HSE06 + SOC run on As for Si in plane 4 (site 4, with 4 Si as neighbours) at a contact of amorphous Ti0.50Si0.50 on Si, sample 14 finished: energy of segregation from the bulk = -0.43 eV, electron barrier height shift = -0.510 eV
the mean of r2SCAN and BEEF-vdW run on O2 on Ir(111) precovered with 3/4 ML O finished: E_a for O2 dissociation = 1.04 eV, O2 adsorption energy (dissociative) = -0.25 eV, work function before O2 adsorption = 6.45 eV